Simulation summary

Crystal, Space group, Case, Method, Result
CuSn3O4, P4mm, -, r2SCAN+rVV10, electronic DOS in a window of about ±0.4 eV centered on the Fermi energy 0.180 states/eV per atom
BaVNiP2, No. 119, -, HSE06 hybrid DFT, magnetization M 0.2 μ_B/atom
SnRe2S5Te, No. 156, -, LDA (VWN), electronic DOS in a window of about ±0.2 eV centered on the Fermi energy 0.626 states/eV per atom
Sb4TeSe3Cl4, No. 156, "(0001) in-plane biaxial strain of -2.4%, no out-of-plane cell relaxation", TASK, calculated direct band gap 1.928 eV
arsenic pentachloride, No. 194, -, MACE-MPA-0+D3(BJ) (machine-learned potential), elastic constant C11 7.58 GPa; elastic constant C12 6.90 GPa; elastic constant C13 7.03 GPa; elastic constant C33 41.14 GPa; elastic constant C44 -0.98 GPa
MgCdS2, P-4m2, -, SevenNet-0 (machine-learned potential), Voigt–Reuss–Hill shear modulus 18.40 GPa; Hill Young's modulus EH 49.56 GPa; elastic constant C11 84.27 GPa; elastic constant C12 30.89 GPa; elastic constant C13 46.95 GPa; elastic constant C33 67.39 GPa
Co2PdAl4, No. 44, -, r2SCAN+rVV10, electronic DOS in a window of about ±0.2 eV centered on the Fermi energy 0.480 states/eV per atom
CsScH2P2O8, P21/c, +4.5% uniaxial strain along [100], r2SCAN meta-GGA, distance from P to its farthest first-shell neighbor 1.608 angstrom; mean transverse strain ε_trans -1.183 %